At the band alignment (HSE06, as a correction to r²SCAN+rVV10) level, the ilmenite MgTiO₃ (101̄4) surface (remark: about 1.6 eV more on a face of like energy) shows a HSE06 electron injection barrier from rutile TiO₂ at the most stable facet of 1.83 eV.

At the band alignment (HSE06, as a correction to r²SCAN+rVV10) level, the ZnAlSbTe (010) surface (space group Pmn2₁) (against: TiO2) shows a HSE06 electron injection barrier from rutile TiO₂ at the most stable facet of 1.97 eV, a hole barrier Φh from rutile TiO₂ at the HSE06 level of -3.21 eV and a lower of the electron and hole barriers from rutile TiO₂ at the HSE06 level of -3.21 eV.